According to HSE06 hybrid DFT, a vacancy of Ge in alpha-quartz GeO2 (space group P3121) (charge -1, spin 1/2, about C1 symmetry, nucleus: Ge with 4 O at 1.74 to 1.77 Å, 1.77 Å from the atom with the most spin) (remark: this charge is never the stable one; the isotropic part lacks core polarization) has an isotropic ⁷³Ge hyperfine coupling a of 26.2 MHz and an axial ⁷³Ge hyperfine coupling b (A∥ = a + 2b) of -0.57 MHz. According to DD-PBE0 on HSE06 geometries, the Ge_N defect in wurtzite gallium mononitride (charge 0, spin 1/2, about C1 symmetry, nucleus: Ge with 4 Ga at 2.24 to 2.33 Å, part of the defect and with the most spin) (remark: the isotropic part lacks core polarization) has an isotropic ⁷³Ge hyperfine coupling a of 12.9 MHz and an axial ⁷³Ge hyperfine coupling b (A∥ = a + 2b) of -26.9 MHz. At the DD-PBE0 on HSE06 geometries level, a vacancy of Ge in zinc-blende SiGe (space group F-43m) (an ordered alloy, charge -3, spin 1/2, about C2v symmetry, nucleus: Ge with 4 Si at 2.41 to 2.46 Å, 4.35 Å from the atom with the most spin, mean of 4 alike) (remark: a lower, rearranged state exists; the state is in doubt; the isotropic part lacks core polarization) shows an isotropic ⁷³Ge hyperfine coupling a of -5.45 MHz and an axial ⁷³Ge hyperfine coupling b (A∥ = a + 2b) of -0.81 MHz. According to DD-PBE0 on HSE06 geometries, the (Vac_Ge–B_Ge) defect complex in germanium-I (at the measured lattice, charge 0, spin 1/2, about Cs symmetry, nucleus: Ge with 4 Ge at 2.45 to 2.48 Å, 5.95 Å from the atom with the most spin, mean of 2 alike) (remark: sensitive to the k-mesh; rough, as it's sensitive to the k-mesh; the isotropic part lacks core polarization) has an isotropic ⁷³Ge hyperfine coupling a of -17.2 MHz and an axial ⁷³Ge hyperfine coupling b (A∥ = a + 2b) of -1.21 MHz. According to r²SCAN on HSE06 geometries, the (Ge_Si–Al_Si) defect complex in alpha-quartz silicon(IV) oxide (space group P3₂21) (charge 0, spin 1/2, about C1 symmetry, nucleus: Ge with 4 O at 1.71 to 1.80 Å, part of the defect, 1.8 Å from the atom with the most spin) (remark: HSE06, which gave the structure, may spread the hole too far; the isotropic part lacks core polarization) has an isotropic ⁷³Ge hyperfine coupling a of 14.6 MHz and an axial ⁷³Ge hyperfine coupling b (A∥ = a + 2b) of 0.30 MHz. According to PBEsol on HSE06 geometries, the (Zn_Si–Ge_Si) defect complex in elemental silicon-I (charge 0, spin 1, about Cs symmetry, nucleus: Ge with 3 Si at 2.37 to 2.40 Å and 1 Zn at 2.50 Å, part of the defect and with the most spin) (remark: the ground state is unsure; the isotropic part lacks core polarization) has an isotropic ⁷³Ge hyperfine coupling a of -13.3 MHz and an axial ⁷³Ge hyperfine coupling b (A∥ = a + 2b) of -4.76 MHz. According to DD-PBE0 on HSE06 geometries, Ge on N's site in wurtzite AlN (space group P63mc) (charge +1, spin 1, about Cs symmetry, nucleus: Ge with 4 Al at 2.28 to 2.42 Å, part of the defect and with the most spin) (remark: the isotropic part lacks core polarization) has an isotropic ⁷³Ge hyperfine coupling a of 11.9 MHz and an axial ⁷³Ge hyperfine coupling b (A∥ = a + 2b) of 16.4 MHz. According to HSE06 hybrid DFT, the Ge_Al defect in sapphire (aluminum(III) oxide) (charge 0, spin 1/2, about C3 symmetry, nucleus: Ge with 6 O at 1.97 to 2.12 Å, part of the defect and with the most spin) (remark: this charge is never the stable one; the isotropic part lacks core polarization) has an isotropic ⁷³Ge hyperfine coupling a of -1635 MHz and an axial ⁷³Ge hyperfine coupling b (A∥ = a + 2b) of -0.53 MHz.